When TiS$_2$ (titanium disulfide) [R-3m] is calculated with vdW-DF3-opt2, the net moment is 0.00 μB/atom.
We ran r²SCAN on Hf$_3$N [R-3c] and found that its net moment is 0.00 μB/atom.
When C4H2N2S2 [P-1] is calculated with HSE06+D3, the net moment is 0.00 μB/atom.
We ran r2SCAN+rVV10 on Cs$_2$NiSe$_4$ [C2/m] and found that its net moment is 0.00 μB/atom.
We ran r2SCAN+D4 on AgGeTeI [Pmn21] and found that its net moment is 0.00 μB/atom.
We ran r²SCAN on Mn$_2$Fe$_2$BeB$_4$ [Immm] and found that its net moment is 0.00 μB/atom.
We ran r²SCAN on Na$_4$Be$_4$AsP$_3$ [P-6m2] and found that its net moment is 0.00 μB/atom.
When MgAl$_2$SiO$_6$ [R3] is calculated with r²SCAN, the net moment is 0.00 μB/atom.
When BaIr$_3$Ga$_2$ [P6/mmm] is calculated with r²SCAN, the net moment is 0.00 μB/atom.
When HgF$_2$ (mercuric fluoride) [P4$_2$/mnm] is calculated with r²SCAN, the net moment is 0.00 μB/atom.
We ran r²SCAN on Li2AgIn [F-43m] and found that its net moment is 0.00 μB/atom.
We ran HSE on wolframite-type MgMoO4 [P2/c] and found that its net moment is 0.00 μB/atom.
We ran r²SCAN on RbOs2P2 [I4/mmm] and found that its net moment is 0.00 μB/atom.
When CsAsO$_2$ (cesium metaarsenite) [Pbcm] is calculated with r2SCAN+rVV10, the net moment is 0.00 μB/atom.
We ran r²SCAN on RbAlTiO4 [Pmm2] and found that its net moment is 0.00 μB/atom.
We ran r²SCAN on TaNi$_2$Pt [I4/mmm] and found that its net moment is 0.00 μB/atom.
When Ti$_6$RuRh [Pm-3] is calculated with r²SCAN (remark: the magnetic order is undecided), the net moment is 0.08 μB/atom.
When KNaRhH$_5$ [Ama2] is calculated with r²SCAN, the net moment is 0.00 μB/atom.
When TmNi2In [Fm-3m, No. 225] is calculated with r²SCAN (remark: 4f moments left out), the net moment is 0.00 μB/atom.
We ran r²SCAN on RbCuH$_2$ [Immm] and found that its net moment is 0.00 μB/atom.
We ran r²SCAN on ZrSn$_2$S$_6$ [P2$_1$/m] and found that its net moment is 0.00 μB/atom.
When Ac2NiPd [Amm2] is calculated with r²SCAN, the net moment is 0.00 μB/atom.
We ran r²SCAN on Yb2NiAg2Zn4 [Cm] and found that its net moment is 0.00 μB/atom.
When KNaLuF5 [P-1] is calculated with r2SCAN+rVV10, the net moment is 0.00 μB/atom.